formula	symmetry	case	theory	remark	highest optical phonon frequency at Γ [cm⁻¹]
Al₂In₄PAs₅	No. 156	-	r2SCAN meta-GGA	without LO-TO splitting	425
BaGeS₂	No. 6	-	PET-OMAD-S (machine-learned potential)	without LO-TO splitting	341
ZnHgSe₂	No. 115	at a pressure of 6 GPa	DFT (PBEsol)	without LO-TO splitting	245
SrPdTe	F-43m	-	DFT (PBEsol)	without LO-TO splitting	148
VNbTa₂N₄	No. 25	-	DFT (PBEsol)	without LO-TO splitting	661
Ag₂MgSiSe₄	No. 82	lattice parameters set to MgAg₂SiS₄ values	DFT (PBEsol)	without LO-TO splitting	457
HgAg₂GeSSe₃	No. 8	(001)-plane biaxial strain: +0.5%	PET-OMAD-S (machine-learned potential)	without LO-TO splitting	335
Ga2GeTe	I-42d	-	DFT (PBEsol)	without LO-TO splitting	287
TaAu5	C2/m	+3% biaxial strain in the (001) plane	CHGNet 0.3.0 (machine-learned potential)	without LO-TO splitting	126
B2Al4P5As	P3m1	-	N12	without LO-TO splitting	707
Hg₃AuPt₂	No. 123	at a pressure of 3 GPa	DFT (PBEsol)	without LO-TO splitting	153
WSCl4	P-1	at 0.5 GPa	r²SCAN+D3(BJ)	without LO-TO splitting	573